Calculations on a surface Ti atom (bonded to 5 N, and to O of the adsorbate; 0.1 Å below the adsorbate-free surface's top heavy atom; one of 4 alike) beside the adsorbed product of the step CCTBA → CO* + C11H10Co2O5* (CCTBA dissociates at its Co-C bond) on clean TiN(100) (coverage 0.86 × 10¹⁴ cm⁻²) with RPBE ΔSCF on r2SCAN+rVV10 geometries (remark: its lab check passed, but had no case like this; its calibration, in a metal, may not carry over; the product may have lower forms) yield a BE(Ti 2p3/2) relative to the Fermi edge with single-line experimental calibration of 454.99 eV.